Q: What does r²SCAN give for NbNi2Al in P4/mmm?
A: The formation energy is -0.44 eV/atom.

Q: What does r²SCAN give for HfZr2Ru9C3 in P-3m1?
A: The average DOS within approximately ±0.4 eV of the Fermi level is 0.306 states/eV per atom and the enthalpy of mixing ΔH_mix from the Pm-3m end members HfRu3C and ZrRu3C is 0.461 meV per atom.

Q: What does GGA-PBEsol give for MnPd4Cu2Ni2 in Imm2?
A: The calculated E_gap is 0.00 eV.

Q: What does AM05 give for the (100) surface of BaAu3Ge in I4mm (7.1 Å film)?
A: The work function φ is 3.21 eV.

Q: What does r²SCAN+SOC give for the (100) surface of ScTa2Ru in Immm (9.5 Å film)?
A: The specific surface energy is 2.65 J/m^2.

Task: estimate the r²SCAN+D3(BJ)-ATM result for a sheet of In5GaSe3S3 in Cm (2 layers).
Answer: cleaving energy 0.22 J/m^2

Task: estimate the HSE result for the (110) surface of Ag2PdSnF8 in P-1 (11.2 Å film).
Answer: calculated minimum direct band gap 2.897 eV

Task: estimate the HISS result for the (100) surface of MgHg2Zn2Se5 in I-4m2 (6.2 Å film).
Answer: conduction band minimum below the vacuum level 3.89 eV

Q: What does OFR2 give for the neutral point defect V_Ta (8-fold site) in Ta3W2 in I4/mmm (25-atom simulation cell, W-rich chemical potentials) (remark: doubtful: it includes the strain energy of another functional's geometry)?
A: The E_f is 5.00 eV.

Task: estimate the HSE12s result for the (11-20) face of Co2Pd2Ni in R3m (film thickness 3.9 Å).
Answer: calculated E_gap 0.00 eV

Q: What does TPSSh give for ScAg2ZnF7 in Imm2?
A: The calculated widest DOS gap near the Fermi level EF is 3.134 eV and the calculated energy separation between the highest filled and lowest empty states is 3.134 eV.

Q: What does LDA give for the point defect Sb_W in WAlO4 in Cmmm (substituted fraction x = 1/4) (remark: doubtful: it includes the strain energy of another functional's geometry)?
A: The energy of substitution is 2.57 eV.

Task: estimate the r²SCAN result for the (11-20) face of SrCa2Mg2Ga2 in R-3m (film thickness 7.3 Å).
Answer: average distance from each atom to its closest neighbor 2.974 Å, height difference between the highest and lowest nuclei in the film 5.874 Å and shortest nearest-neighbor distance 2.742 Å

Q: What does r²SCAN give for the point defect N_C in V3AlC2 in P63/mmc (substituted fraction x = 1/16)?
A: The energy of substitution is -1.02 eV.

Task: estimate the r²SCAN+rVV10 result for Pd4CuIn in C2/m.
Answer: volume per atom 14.9 Å3/atom

Task: estimate the HSE result for In substituting for Mn (next to 3 Br and 3 Cl) in Mn2Cl2BrI in Cm (1 in 8) (remark: doubtful: it includes the strain energy of another functional's geometry).
Answer: energy of substitution 2.19 eV

Task: estimate the rVV10 result for Ga8TeSe3S4 in Cm.
Answer: formation energy -0.60 eV/atom

Q: What does r²SCAN+D4 give for Sb4SSeTe4 in R3m?
A: The calculated energy separation between the highest filled and lowest empty states is 0.151 eV.

Task: estimate the HSE result for MnNiCu2 in I4/mmm (remark: doubtful: it includes the strain energy of another functional's geometry).
Answer: formation energy -0.06 eV/atom

Q: What does r²SCAN give for the (10-10) face of Ag5Se in P-62m (film thickness 13.1 Å) (remark: doubtful)?
A: The average DOS within approximately ±0.2 eV of the Fermi level is 0.284 states/eV per atom.

Task: estimate the r²SCAN result for the point defect Cd_La (site 1 of 2) in cubic lanthanum sesquioxide (substituted fraction x = 1/16).
Answer: a-axis lattice constant 11.34 Å, average distance from the dopant site to its 6 nearest neighbors 2.377 Å and change in average atomic volume -1.148 %

Task: estimate the r²SCAN result for the (1 0 0) face of BaZnGe3 in I4mm (film thickness 4.7 Å) (remark: doubtful).
Answer: average DOS within approximately ±0.2 eV of the Fermi level 0.518 states/eV per atom

Task: estimate the WC result for the point defect Al_Pt in Fe2CoPt in P-6m2 (25% Al substitution).
Answer: average DOS within approximately ±0.4 eV of the Fermi level 1.120 states/eV per atom, spin polarization ratio near the Fermi energy -45.22 %, net spin magnetisation per cell 27.62 Bohr magnetons and maximum local spin moment 2.599 Bohr magnetons

Task: estimate the r²SCAN result for the point defect F_O (site 1 of 3) in Mg3MnO4 in Pmmm (substituted fraction x = 1/16) (remark: doubtful).
Answer: net spin magnetisation per cell 0.001 Bohr magnetons and maximum local spin moment 4.427 Bohr magnetons

Q: What does r²SCAN give for a neutral P vacancy (site 5 of 5) in Ba2P7Br in P21/m (40-atom cell)?
A: The average outward relaxation of the first-neighbor shell around the defect is 0.235 Å and the maximum change in position of a host atom is 0.275 Å.

Task: estimate the r²SCAN+SOC result for the (0 0 1) face of PtBiSb in P213 (film thickness 13.2 Å).
Answer: average DOS within approximately ±0.2 eV of the Fermi level 0.311 states/eV per atom

Task: estimate the GGA-PBEsol result for the neutral point defect Hf_Fe in Hf3Fe2In in P4/mmm (24-atom simulation cell).
Answer: average outward relaxation of the first-neighbor shell around the defect 0.112 Å and maximum change in position of a host atom 0.160 Å

Q: What does N12 give for the (1 0 0) face of Zr2Al3 in Fdd2 (film thickness 7.2 Å) (remark: doubtful: it includes the strain energy of another functional's geometry)?
A: The specific surface energy is 2.04 J/m^2.

Task: estimate the GGA-PBEsol result for La substituting for Sr in SrAg2S2 in Fddd (1 in 6).
Answer: calculated widest DOS gap near the Fermi level EF 0.706 eV and calculated energy separation between the highest filled and lowest empty states 0.000 eV

Q: What does r²SCAN give for the point defect Cr_Al in A15 Mo3Al in Pm-3n (substituted fraction x = 1/8)?
A: The a-axis lattice constant is 4.946 Å, the average distance from the dopant site to its 12 nearest neighbors is 2.758 Å and the change in average atomic volume is 0.038 %.

Q: What does GGA-PBEsol give for the (0 1 0) face of LaPd8In2 in P-1 (film thickness 6.2 Å) (remark: doubtful)?
A: The average DOS within approximately ±0.2 eV of the Fermi level is 0.397 states/eV per atom.

Q: What does PET-MAD-S 1.6 (machine-learned potential) give for W substituting for Sc in Sc2C in P-3m1 (1 in 18)?
A: The energy of substitution is 0.79 eV.